Computed values

When Ca(SCN)2 in C2/c is calculated with r2SCAN+rVV10, the density is 2.20 g/cm³, the energy above competing phases is 188 meV/atom and the cohesive energy is 5.30 eV/atom.

We ran r2SCAN+rVV10 on monoclinic CaGeP₂S₆ in P2₁ and found that its density is 2.78 g/cm³ and its cohesive energy is 3.95 eV/atom.